Computed values

| Crystal | System | Theory | Remark | log10 of the forward rate constant in s⁻¹ at 200 °C | log10 of the forward rate constant in s⁻¹ at 300 °C | log10 of the forward rate constant in s⁻¹ at 400 °C |
|---|---|---|---|---|---|---|
| the reaction SiSiSi* → Si2* + Si* on Ir(211) | - | harmonic transition-state theory on r²SCAN+rVV10//rev-vdW-DF2 | the same calculation in rev-vdW-DF2 missed its lab check on barriers; an adsorbate's atoms are at most weakly bonded to each other; the barrier may be too low, as DFT didn't follow the whole path | 5.8 | 7.1 | 7.9 |
| reaction Rh(C2H4)2(Cp)* → Rh(C2H4)(Cp)* + C2H4* on Rh(111) precovered with 10.2 O per nm² | supercell area of 1.57 nm² | harmonic transition-state theory on optB88-vdW//rev-vdW-DF2 | the same calculation in rev-vdW-DF2 missed its lab check on clean surfaces' barriers; includes a transfer of charge that depends on the cell, and is probably overstated; may be too fast, as any rise to the separated fragments isn't counted | 9.7 | 10.4 | 10.9 |